Computed values

Within r2SCAN+rVV10, C14H14CoN2O8 (P-1) is found to have a formation energy of -0.39 eV/atom.
Within r2SCAN+U, Mn3 O5 (P-1) is found to have a formation energy of -1.91 eV/atom.
A random alloy of Zr4.333Nb1.667Ni16Ge7 (Fm-3m) was studied in r²SCAN, where its formation energy equals -0.54 eV/atom.
C18H18Bi2Br6S4 (P-1) was studied in r2SCAN+rVV10, where its formation energy equals -0.12 eV/atom.
Within r²SCAN, stannite Cu2ZnGeS4 (I-42m) is found to have a formation energy of -0.56 eV/atom.
Within r²SCAN, O4 Se1 Te1 (Cc) is found to have a formation energy of -0.90 eV/atom.
Within r²SCAN, Gd2 O4 Zn1 (C2/m) is found to have a formation energy of -3.07 eV/atom.
Within r²SCAN, Hf5 Mg1 N6 (C2/m) is found to have a formation energy of -1.83 eV/atom.
A random solid solution of AgAl(Te0.896S0.104)2 (I-42d) was studied in r2SCAN+rVV10, where its formation energy equals -0.44 eV/atom.
AsTeAt (P3m1) was studied in r2SCAN+rVV10, where its formation energy equals -0.06 eV/atom.
A random solid solution of Ti2Al0.25Ga0.75C (P6_3/mmc) was studied in r²SCAN, where its formation energy equals -0.83 eV/atom.
Within r²SCAN, A-site-ordered perovskite LaCu3Ru4O12 is found to have a formation energy of -1.38 eV/atom.
Within r²SCAN, a random solid solution of Nb3Te0.75Pt0.25 (Pm-3n) is found to have a formation energy of -0.27 eV/atom.
Within r2SCAN+rVV10, a random solid solution of TeS (13.3% S) (P3_121) is found to have a formation energy of 0.02 eV/atom.
Within r²SCAN, strontium iron arsenide (I4/mmm) is found to have a formation energy of -0.64 eV/atom.
H2TeO4 (P21/c) was studied in r2SCAN+rVV10, where its formation energy equals -1.05 eV/atom.
A random alloy of TeO1.25S0.75 (P41212) was studied in r²SCAN (remark: The cell didn't keep the structure that is given, since its atoms moved up to 1.7 Å from their sites and it was strained by 5%, so its values are those of a distorted form), where its formation energy equals -0.52 eV/atom.
ordered In0.875Ga0.125P (F-43m) was studied in r2SCAN+rVV10, where its formation energy equals -0.36 eV/atom.
Within r²SCAN, a random solid solution of V0.75Fe2.25Se4 (C2/m) is found to have a formation energy of -0.49 eV/atom.
HgNpCl5 (P-1) was studied in r2SCAN+rVV10, where its formation energy equals -1.74 eV/atom.
Within r2SCAN+rVV10, a random solid solution of InAsSb (37.8% Sb) (F-43m) is found to have a formation energy of -0.28 eV/atom.
Within r²SCAN, a random solid solution of Cu2Zn0.5Fe0.5GeSe4 (I-42m) is found to have a formation energy of -0.38 eV/atom.
Within r²SCAN, a random solid solution of Al0.5Mn0.5B2 (P6/mmm) is found to have a formation energy of -0.15 eV/atom.
Within r2SCAN+rVV10, a random solid solution of (As0.75Ni0.25)2Se3 (P2_1/c) (remark: The cell didn't keep the structure that is given, since its atoms moved up to 0.9 Å from their sites, so its values are those of a distorted form) is found to have a formation energy of -0.07 eV/atom.